crystal, symmetry, case, theory, remark, m_e* [m_e], observed
In5AlAs6, Pm, -, r²SCAN, -, 0.03, -
EuI2 (europium(II) iodide), Pnma, -, PBEsol, -, 0.66, -
F (fluorine), Fmmm, -, HSE06+D3, -, 1.59, -
cadmoselite (cadmium selenide), -, "+2.4% uniaxial strain along [1-100], other dimensions held", PBEsol, -, 0.05, "unstrained CdSe (wurtzite, P63mc): electron mass 0.13 m_e (300 K)"
Lu3AlTe6, R-3, -, PBEsol, doubtful: the gap is so narrow that the bands may be inverted, 0.40, -
Ba2TiSnO6, P4/mmm, +1.8% shear strain between [001] and [110], WC, -, 0.39, -
Al4Te4BrClI2, P1, -, rev-vdW-DF2, -, 0.35, -
C14H10N4O4, P-1, at 1.5 GPa, r²SCAN+rVV10, -, 2.85, -
C10H18Br2N4S2Sn, P-1, -, r²SCAN+D3(BJ), doubtful, 2.65, -
chalcopyrite CuGaS2, I-42d, "-3% uniaxial strain along [110], other dimensions held", PBEsol, -, 0.13, unstrained CuGaS2 (I-42d): electron mass 0.13 m_e (phase-shift-difference)
C10H8, P21/c, -, rVV10, -, 3.51, -
Al7N2P2As3, Cm, on the lattice of Ga7N2P2As3, PBEsol, doubtful, 0.31, -